r2SCAN on HSE06 geometries predicts that the calcium-gallium pair (Ca(Ga)–Ga(i)) in β-Ga2O3 (charge +1, spin 1/2, on the Ga site with 6 O at a mean 2.00 Å, about C1 symmetry, nucleus: Ga with 4 O at 1.86 to 1.93 Å and 1 Ga at 2.47 Å, part of the defect, 2.47 Å from the atom with the most spin) (remark: this charge is never the stable one; the isotropic part lacks core polarization; in a test radical the isotropic part was over 25% off the all-electron value) has a gallium-69 contact hyperfine constant of 1013 MHz and a b(⁶⁹Ga) (axial hf term, A∥ = a + 2b) of 46.4 MHz. rev-vdW-DF2 gives the elementary step Si2H6(ads) + Br(ads) → SiH3SiH2(ads) + HBr(ads) on tetragonal WSi2(112) (Si termination) precovered with 6.4 Br nm⁻² (1.24 nm² surface supercell) (remark: this method missed its lab check on clean surfaces' barriers; the layer has a lower arrangement that the search missed; the surface itself rearranges; the layer rearranges into a higher form than its reference, and a lower one may exist) a coverage-induced shift of the transition-state energy from its clean-surface value, both relative to the gas phase of 1.51 eV. LAK on r2SCAN geometries predicts that an O atom (bonded to 1 In and 2 Ga; 2.96 Å from the defect) at an O vacancy (charge +2; the missing O was bonded to 1 In and 2 Ga; nearest metals Ga at 1.7 Å, Ga at 2.3 Å, In at 2.5 Å, Ga at 3.0 Å and Ga at 3.2 Å) in amorphous In-Ga-O with In:Ga = 1:5 (remark: such values missed their lab check; a learned potential made the glass) has a ¹⁷O QCC (C_Q) of 5.32 MHz. r2SCAN+rVV10//rev-vdW-DF2 gives the reaction SiIN(C(CH3)(NCH(CH3)2))(CH(CH3)2)* → iPr-amd* + SiI* on Ni/Si-terminated NiSi(010) (axes b < a < c) (iPr-amd: N,N'-diisopropylacetamidinate) (remark: the same calculation in rev-vdW-DF2 missed its lab check; the surface itself rearranges; only an estimate, as no saddle converged) an ETS − EIS, with the adsorbed reactant as initial state of 0.14 eV. r2SCAN+rVV10 predicts that an undercoordinated As with one dangling bond, two bonds to Ga and one to Al near the interface of Al2O3-capped, As-terminated GaAs(001) (1.0 Å into the GaAs from interface 2, the lower As-terminated (001) face of GaAs against Al2O3, total charge 0, reaction: As-H + H2O → As-OH + H2) (remark: one path at one site in one model; not checked against measurements) has a reaction energy ΔEr (EFS − EIS) of -0.23 eV. a mean-field microkinetic model on RPBE//rev-vdW-DF2 (worse than guessing on published processes) predicts that thermal ALD of NiAl on Al/Ni-terminated NiAl(110) from Ni(iPr-amd)2, then Al(CH3CH(CH2)CH3)3 (doses: 10 Pa for 2 s then 100 Pa for 10 s, with 5 s purges, iPr-amd: N,N'-diisopropylacetamidinate) (remark: this model missed its lab check; the precursor already loosens a ligand as it lands; the model has no sink for the precursor's carbon, so any that stays limits growth; no growth of NiAl; that may be false, as this functional puts deposition too far uphill) has a net Al growth per cycle at 400 °C of 0.00 atoms/nm² and a net Ni growth per cycle at 400 °C of 0.00 atoms/nm². PBEsol on rescaled r2SCAN geometries predicts that the bound B–vacancy pair, with the vacancy on the Mo site, in cubic Mo3Si (#223) (2 Si and 6 Mo around B, counting Mo vacancy formation relative to pure Mo, B supplied by B2H6 with loss of H2) (remark: not checked against measurements) has an energy of solution ΔE_sol (ZPE not included) of 2.32 eV and a solution energy E_sol with r²SCAN ZPE of 1.95 eV. r2SCAN predicts that non-polar orthorhombic (Pbcn) HfO2 with Al on 12.5% of the cation sites and Mo on 6.25% of the cation sites (stress-free, one quasi-random Hf26Al4Mo2O64 cell) (remark: not checked against measurements) has a shortest pseudocubic lattice parameter of 4.841 angstrom, an intermediate axis length of the pseudocubic unit cell of 5.142 angstrom and a longest cell edge in the pseudocubic setting of 5.684 angstrom. r2SCAN gives a vacancy of N in h-BN (P63/mmc) (net spin 0 μB at charge +1 and 1 μB at charge 0) (remark: this method missed its lab check) a charge-state transition level (0/+) referenced to the VBM of 2.74 eV and a donor ionization energy (0/+) of 2.04 eV. ωB97M-V/SMD//B3LYP-D4 predicts that the reaction of HF2⁻ with SiF3-CH2NH2 in water that breaks the Si-C bond (cluster model of an as-made or post-plasma low-k film) (explicit solvation by 3 further H2O, 1 mol dm⁻³ etchant, by an associative mechanism) (remark: this method missed its lab check) has a Gibbs free energy barrier at 25 °C (largest rise from the reactants or any preceding minimum) of 122.4 kJ mol⁻¹, a log10 of the pseudo-first-order Eyring rate constant per bond in s⁻¹ at 25 °C and 1 mol/L etchant of -8.7 and a log_10 of the per-bond second-order Eyring rate constant (M⁻¹ s⁻¹) at 25 °C in the dilute limit of 5.8. LDA gives perovskite (CaTiO3)_8 containing 1 Ti-site In and 1 O-site F (lowest-energy configuration found, zero stress, space group P1, pseudocubic axes a ≤ b ≤ c, single-domain response at 0 K and constant strain) (remark: the same calculation in r2SCAN+rVV10 missed its lab check; functionals disagree on how polar it is; the cell is polar, so this may be a frozen ferroelectric's response; r2SCAN+rVV10 overestimates undoped CaTiO3's permittivity) a smallest principal component of the static permittivity tensor of 91.8, an intermediate principal value of the static permittivity tensor of 104 and a highest principal value of the static permittivity tensor of 218. PBEsol on HSE06 geometries predicts that the calcium-fluorine pair (CaY–FO) in cubic Y2O3 (charge +1, spin 1/2, on the Y site with 6 O at a mean 2.28 Å, about C1 symmetry, nucleus: F with 3 Y at 2.34 to 2.47 Å and 1 Ca at 2.43 Å, part of the defect, 3.65 Å from the atom with the most spin) (remark: in a test radical the isotropic part was over 25% off the all-electron value) has an a_iso(¹⁹F) of -0.69 MHz and an anisotropic ¹⁹F hyperfine constant b (A∥ = a + 2b) of 0.69 MHz.